Calculated properties

r2SCAN ΔSCF on r2SCAN+rVV10 geometries run on amorphous Si2N2O with 1.7 NH2, 3.4 OH and 3.4 NH per nm², Cl atom (bonded to Al; accepting an H bond from N; one of 3 alike) of intact adsorbed AlCl3, coverage 0.85 per nm² (remark: its lab check passed, but had no case like this; one small patch, and a learned potential made the glass; the surface is metastable, as it has a lower form; a bond of the surface opens) finished: Cl 2p3/2 core-level binding energy (CLBE, from the surface's pre-adsorption vacuum level, aligned to one measured peak) = 203.25 eV
HISS run on ZnO, nickel-for-zinc substitution, total spin moment of 3 μB in the +1 charge state and 2 μB in the 0 charge state (remark: such values missed their lab check) finished: vertical emission energy for radiative electron capture at charge state +1 = 1.25 eV, vertical photoionisation energy for electron release from charge state 0 = 3.34 eV, classical (Franck-Condon) emission energy for radiative hole capture at charge 0 = 0.12 eV, vertical photoionization energy for hole emission from charge state +1 = 2.21 eV
HSE run on vacancy on the Ga site near the interface of Si3N4 on both polar surfaces of Al0.25Ga0.75N, 5.8 Å into the Al0.25Ga0.75N from interface 1, the metal face, (0001), of Al0.25Ga0.75N against Si3N4, at a site bonded to 4 N, Fermi level at the VBM of Al0.25Ga0.75N, against α-Ga (remark: one site in one model; a broken-symmetry spin state; a hybrid's energy for a metal is a doubtful reference; not checked against measurements) finished: defect formation energy in charge state +1 = 6.87 eV
r2SCAN on HSE06 geometries run on ZrSiO4 in I41/amd, vacancy of O next to a vacancy of O, charge +1, spin 1/2, about C2v symmetry, nucleus: Zr with 6 O at 2.11 to 2.23 Å, 2.95 Å from the atom with the most spin (remark: hardly checked against measurements for such a metal; much of the isotropic part may be the PAW potential's error; the isotropic part is numerically unsure by about 3 MHz; the orbital term is left out, and may be large; the isotropic part lacks core polarization; in a test radical the isotropic part was over 25% off the all-electron value) finished: isotropic ⁹¹Zr HFCC = 34.1 MHz
rev-vdW-DF2 run on reaction Co(iPr-dad)2* → Co(CH3CH(CH3)NCHCNCH(CH3)CH3)(iPr-dad)* + H* on Si-terminated CoSi2(111) precovered with 0.7 iPr-dad per nm², 1.49 nm² cell, iPr-dad: 1,4-diisopropyl-1,4-diazabutadiene (remark: this method missed its lab check on clean surfaces' barriers) finished: forward barrier Ea,fwd, referenced to the adsorbed reactant = 0.95 eV, TS energy shift, covered minus clean surface, gas-referenced = 0.39 eV
r2SCAN+rVV10//rev-vdW-DF2 run on H2(ads) + F(ads) → HF(ads) + H(ads) on Si-terminated Mo5Si3(110) (remark: not checked against measurements) finished: surface reaction energy ΔE, each adsorbate in its own cell = 0.47 eV
ωB97X-D3(BJ) run on the gas-phase abstraction Sc(Me-amd)Cp2 + H → Sc(CH3NC(CH3)NCH2)Cp2 + H2, Me-amd: N,N'-dimethylacetamidinate finished: Hirshfeld atomic charge of scandium in product 1 = 0.42 e, d(H–H) of the new bond in the second product = 0.76 Å, H–H Mayer bond order (newly formed bond, second product) = 1.00
optB88-vdW on rev-vdW-DF2 geometries run on clean MgO(100) surface, ordered monolayer of the thiol C12H26S (R-SH → RS* + H*, R = dodecyl, H* on a surface anion) (remark: this kind of calculation missed its lab check; at one density or more, protons moved, so the layer isn't quite the equation's product) finished: optimal packing density among 3.25, 3.79 and 4.55 (lowest energy per molecule) = 4.55 molecules/nm²
PBEsol ΔSCF on r2SCAN+rVV10 geometries run on hydroxylated anatase TiO2(001) at a terminal OH coverage of 4.7 nm⁻², Ti atom (in C12H30N3Ti; bonded to 3 N, and to O of the surface) of the adsorbed product of the step O-H* + Ti(NEt2)4 → O-Ti(NEt2)3* + HNEt2, θ = 0.78 nm⁻² (remark: its lab check passed, but had no case like this; the real surface's full reconstruction is left out; its calibration, in a metal, may not carry over; the product may have lower forms; less sure for a transition metal in a compound) finished: Ti 2p3/2 core-level binding energy (CLBE, from the surface's pre-adsorption vacuum level, aligned to one measured peak) = 460.49 eV
r2SCAN ΔSCF on r2SCAN+rVV10 geometries run on aminated m-HfO2(001) surface with bridging NH2 and bridging OH coverages of 3.8 and 3.8 nm⁻², respectively, O atom (bonded to H and C; donating an H bond to N, donating an H bond to O) of intact adsorbed acetylacetone (enol), θ = 0.95 nm⁻² (remark: its lab check passed, but had no case like this; the surface is metastable, as it has a lower form; at best metastable, as a reacted form is lower) finished: O 1s core-level binding energy (CLBE, from the surface's pre-adsorption vacuum level, aligned to one measured peak) = 538.64 eV, O 1s BE shift from the substrate signal = 3.93 eV, initial-state part of BE(O 1s) − BE(substrate O 1s) = 2.58 eV, final-state relaxation term in BE(O 1s) − BE(substrate O 1s) = 1.35 eV
HSE06 on r2SCAN geometries run on cubic BN (F-43m) with a 6.25% O fraction on the N sublattice (5.3×10²¹ cm⁻³), periodically repeated neutral dopants, lattice constants fixed at the undoped r2SCAN values, no SOC (remark: this method missed its lab check; the mass is rough, as the band is strongly mixed) finished: optical effective mass of electrons m*_opt = 0.445 mₑ, unscreened plasma frequency = 4.06 eV
r2SCAN+rVV10//rev-vdW-DF2 run on reaction Al(N(CH3)2)2(Cp)* → Al(N(CH3)2)2* + (Cp)* on Al-terminated Ni2Al3(10-11) (remark: the same calculation in rev-vdW-DF2 missed its lab check) finished: apparent activation barrier, referenced to the gas-phase reactant = -3.04 eV
HSE06 band edges on the r2SCAN+rVV10 line-up run on WZ Al0.86Sc0.14N(0001) between N-terminated MoN(0001) plates with no voltage across them, 8-cation-layer monodomain film, minority cations ordered in zigzag chains, sharp interfaces, NiAs-structure MoN electrodes strained to the film lattice (remark: this method missed its lab check; an electrode reconstructed; sensitive to spin) finished: electron injection barrier at the electrode from which the polarization points away = 3.06 eV, electron injection barrier at the electrode to which the polarization points = 3.79 eV, Φp (P pointing away from the interface) = 1.80 eV, hole Schottky barrier height with polarization pointing toward the interface = 1.07 eV
ωB97M-V//ωB97X-D3(BJ) run on the gas-phase dissociation Pt(C2Me2)(CO)2 → Pt(C2Me2)(CO) + CO, C2Me2: 2-butyne (remark: not checked against measurements) finished: bond dissociation energy (BDE) at 0 K = 1.30 eV
PBE0-D3(BJ)//ωB97X-D3(BJ) run on the reactant complex of the gas-phase abstraction InF3 + GeH3 → InF2 + GeH3F, doublet (remark: not checked against measurements) finished: enthalpy at 298 K with respect to the infinitely separated reactants = -53.5 kJ mol⁻¹
PBEsol on r2SCAN geometries run on RuTi in Pm-3m, zinc-for-titanium substitution (remark: not checked against measurements; may not be converged with the cell's size) finished: dissolution energy of Zn with elemental bulk Zn and Ti as reference states = 0.86 eV